Computed values

Q: What does DFT (PBE) give for Cd<sub>6</sub>S<sub>5</sub>Se [Cm, monoclinic]?
A: The direction-averaged hole mass m<sub>h</sub> (harmonic mean) is 0.320 m_e.

Q: What does PBE+D3 give for MgZn5O6 [Cm] (-2.4% uniaxial strain along [100])?
A: The direction-averaged hole mass m<sub>h</sub> (harmonic mean) is 0.628 m_e.

Task: estimate the rev-vdW-DF2 result for osmium(VIII) oxide (OsO<sub>4</sub>) [C2/c, monoclinic] (remark: doubtful).
Answer: direction-averaged hole mass m<sub>h</sub> (harmonic mean) 4.373 m_e

Q: What does r2SCAN meta-GGA give for antifluorite lithia (external pressure of 1.5 GPa) (remark: doubtful)?
A: The direction-averaged hole mass m<sub>h</sub> (harmonic mean) is 1.417 m_e.

Q: What does r2SCAN meta-GGA give for HfZr<sub>2</sub>TiO<sub>8</sub> [C222, orthorhombic] (+3% biaxial strain parallel to (001), zero out-of-plane strain) (remark: doubtful)?
A: The direction-averaged hole mass m<sub>h</sub> (harmonic mean) is 3.603 m_e.

Q: What does DFT (PBEsol) give for CaMg2As2 [P-3m1]?
A: The direction-averaged hole mass m<sub>h</sub> (harmonic mean) is 0.230 m_e, the Hill shear modulus is 38.02 GPa, the Young's modulus E in the Hill approximation is 92.18 GPa, the elastic stiffness coefficient c<sub>11</sub> is 107.6 GPa and the elastic stiffness coefficient c<sub>12</sub> is 35.72 GPa.

Q: What does DFT (PBEsol) give for LuGaO3 [C2/m] (remark: doubtful)?
A: The direction-averaged hole mass m<sub>h</sub> (harmonic mean) is 1.443 m_e.

Task: estimate the DFT (PBEsol) result for Ba2ZrPbO6 [P4/mmm] (remark: doubtful).
Answer: direction-averaged hole mass m<sub>h</sub> (harmonic mean) 0.838 m_e

Q: What does DFT (PBE) give for ScInN2 [R-3m] (remark: doubtful)?
A: The direction-averaged hole mass m<sub>h</sub> (harmonic mean) is 0.422 m_e.

Q: What does DFT (PBEsol) give for Mg4Se3Te [P3m1]?
A: The direction-averaged hole mass m<sub>h</sub> (harmonic mean) is 0.498 m_e.

Task: estimate the DFT (PBEsol) result for YAs<sub>3</sub>O<sub>8</sub> [Cm, monoclinic].
Answer: direction-averaged hole mass m<sub>h</sub> (harmonic mean) 2.006 m_e

Q: What does DFT (PBEsol) give for Al<sub>8</sub>AsPSb<sub>6</sub> [Amm2, orthorhombic] (+3.6% shear, axes [001] and [100]) (remark: doubtful)?
A: The direction-averaged hole mass m<sub>h</sub> (harmonic mean) is 0.337 m_e.